Simulation summary

Crystal; Symmetry; System; Functional; Remark; Result
GaSBr; Pca2₁; -; r²SCAN+rVV10; -; calculated single-layer band gap 3.63 eV
α-quartz silicon dioxide; -; Hf_Si-N_O; r²SCAN; "the host may rearrange around Hf_Si–N_O(+4); Hf_Si–N_O(+4) may not be converged; Hf_Si–N_O(+3) may not be converged"; (+3/+4) charge transition level above the VBM -0.79 eV
BeAl2SiN4; I-42m; Ga on Be's site, in the growth that favours it most; r²SCAN with HSE06 band edges; -; "E_f(q = +1, EF = E_VBM) -3.13 eV; E_f(q = 0, EF = E_VBM) 1.49 eV"
BaGaAlTe₄; P4/nbm; Hᵢ; r²SCAN+rVV10 with HSE06 band edges; -; "(-1/+1) charge transition level above the VBM 1.40 eV; (-1/+1) charge transition level below the CBM 0.26 eV"
Sr₃Al₃Ge₂SbO₁₄; P321; v_Sb; r²SCAN with HSE06 band edges; further charges may be stable; unpaired-electron count n_unp at a net charge of -5 0.00
CoSc₇I₁₂; R3̄; (101̄0) face, outermost layer I, subsurface I, I (out of ScI), Sc (out of ScI), I, Sc, I, I, Sc and CoSc; r²SCAN+rVV10; -; E_surf 0.23 J m⁻²
alpha-germanium monotelluride; -; In_Ge; r²SCAN+rVV10 with HSE06 band edges; further charges may be stable; "unpaired-electron count n_unp at a net charge of 0 1; unpaired-electron count n_unp at a net charge of -1 0.00"
Ba3B2N4; P212121; (102) surface, ending in half a plane of N over half a plane of Ba, half a plane of N and N; r²SCAN; -; shift of the outer N atoms toward the vacuum, relative to the slab midplane -0.34 Å